Simulation summary

gas-phase reaction Ti(CH<sub>3</sub>)Cl<sub>3</sub> + CH<sub>3</sub>OH → Ti(CH<sub>3</sub>O)Cl<sub>3</sub> + CH<sub>4</sub> by ωB97X-D3(BJ) -> Ti–C bond distance (reacting bond, first reactant) 2.01 Å, first-reactant Mayer bond order for the Ti–C bond that undergoes reaction 1.20, q(Ti) (Hirshfeld, reactant 1) 0.45 e, second reactant's reacting H–O bond length 0.96 Å, MBO of the reacting H–O bond in reactant 2 0.98